Computed values

PBEsol predicts that KAuCdS2 [P2/c] has a transverse sound velocity v<sub>t</sub> of the polycrystalline aggregate of 1.312 km s⁻¹ and a Debye temperature (elastic) of 149.1 K.
PBEsol gives ordered Hf<sub>0.5</sub>Ti<sub>0.5</sub>NiW [Imm2, orthorhombic] a transverse sound velocity v<sub>t</sub> of the polycrystalline aggregate of 2.334 km s⁻¹ and a Debye temperature (elastic) of 315.9 K.
PET-OMat-S (machine-learned potential) gives the Co-Ir-Ni compound CoIr<sub>5</sub>Ni<sub>3</sub> [P31m, trigonal] a transverse sound velocity v<sub>t</sub> of the polycrystalline aggregate of 2.879 km s⁻¹ and a Debye temperature (elastic) of 404.8 K.
PET-OMat-S (machine-learned potential) gives ordered Mg<sub>0.5</sub>Zn<sub>1.5</sub>SiS<sub>4</sub> [R-3m, rhombohedral] a transverse sound velocity v<sub>t</sub> of the polycrystalline aggregate of 3.185 km s⁻¹ and a Debye temperature (elastic) of 401.1 K.
PET-MAD-S 1.6 (machine-learned potential) gives ordered ZnSi<sub>0.5</sub>Ge<sub>0.5</sub>Sb<sub>2</sub> [I-4, tetragonal] a transverse sound velocity v<sub>t</sub> of the polycrystalline aggregate of 2.315 km s⁻¹ and a Debye temperature (elastic) of 252.7 K.
PBEsol gives Ti<sub>3</sub>WN<sub>2</sub> (titanium tungsten nitride) [Imm2, orthorhombic] a transverse sound velocity v<sub>t</sub> of the polycrystalline aggregate of 3.251 km s⁻¹ and a Debye temperature (elastic) of 471.4 K.
rVV10 predicts that Pt3S4TeSe [Cm] has a transverse sound velocity v<sub>t</sub> of the polycrystalline aggregate of 1.879 km s⁻¹ and a Debye temperature (elastic) of 224.4 K.
r2SCAN predicts that GaAl<sub>2</sub>P<sub>3</sub> (gallium aluminum phosphide) [C222, orthorhombic] has a transverse sound velocity v<sub>t</sub> of the polycrystalline aggregate of 4.282 km s⁻¹ and a Debye temperature (elastic) of 517.9 K.